We ran r²SCAN on SrZr2As3 in No. 164 and found that its net magnetization is 0.00 μB per atom.

When GeReO4 in No. 14 is calculated with HSE06, the net magnetization is 0.00 μB per atom.

We ran r²SCAN on Pt4Si in No. 51 (remark: the magnetic order is undecided) and found that its net magnetization is 0.04 μB per atom.

We ran r2SCAN+rVV10 on PdGaF7 in No. 5 and found that its net magnetization is 0.00 μB per atom.

When YRh(BO3)2 in No. 13 is calculated with r²SCAN, the net magnetization is 0.00 μB per atom.

When LiMnTaS3 in P3m1 is calculated with r²SCAN, the net magnetization is 0.00 μB per atom.

When CaPbBi2O8 in No. 3 is calculated with r²SCAN, the net magnetization is 0.00 μB per atom.

When Li8TiTc12N24 in No. 3 is calculated with r2SCANh, the net magnetization is 0.00 μB per atom.

When BaRh2Si2 in No. 14 is calculated with r²SCAN, the net magnetization is 0.00 μB per atom.

We ran r²SCAN on V2Tc8Mn6Ru8AlSi7 in Fm-3m and found that its net magnetization is 0.00 μB per atom.

We ran r²SCAN on LaGa3O6 in No. 33 and found that its net magnetization is 0.00 μB per atom.

When Co12Ni10GeB6 in No. 225 is calculated with r²SCAN, the net magnetization is 0.75 μB per atom.

When YBiCo2Se5 in No. 63 is calculated with r2SCAN+rVV10, the net magnetization is 0.00 μB per atom.

We ran r²SCAN on HfTa2Sn3 in No. 22 and found that its net magnetization is 0.00 μB per atom.

When VGaSi2 in C2 is calculated with r²SCAN (remark: the magnetic order is undecided), the net magnetization is 0.07 μB per atom.

When CuZnV2O6 in P1 is calculated with r2SCAN+U (remark: the magnetic order is undecided), the net magnetization is 0.00 μB per atom.